compound; symmetry; theory; formation enthalpy [eV atom⁻¹]; measured
RbSr10PbSb9; Iba2, #45; r²SCAN+rVV10; -1.1; -
Hf2B2C; R-3m; r²SCAN; -1.1; -
ScIr3B; Pm-3m; r²SCAN+rVV10; -0.7; -
Be19CrO20; P-4m2, #115; r²SCAN+U; -3.0; -
Ag3GaAl5; P3m1, #156; revTPSS; 0.0; -
TmBiO3; R-3, #148; r²SCAN; -2.6; -
Rb3Cu5Se5; C2221, #20; r²SCAN+rVV10; -0.6; -
LiAl2O4H; R-3m; r²SCAN; -2.7; -
Li4B3C5; P-6m2, #187; r²SCAN; -0.3; -
Ba2DyBiO6; R-3, #148; HSE; -2.5; -
LaB3O6; P63; r²SCAN; -2.9; -
NaCl-type InSe; -; r²SCAN+rVV10; -0.6; InSe (phase not stated): formation enthalpy -28 kcal/mol (298 K)
BeP2; Pna21; HSE; -0.4; -
Hf3Se4; P63/mmc, #194; r²SCAN+rVV10; -1.3; -
BeI2; I41/acd; HSE06+D3; -0.6; BeI2 (phase not stated): formation enthalpy -192.5 kJ/mol (298.15 K)
Fe2Cr2As2O9; Pbam, #55; r²SCAN+U; -1.8; -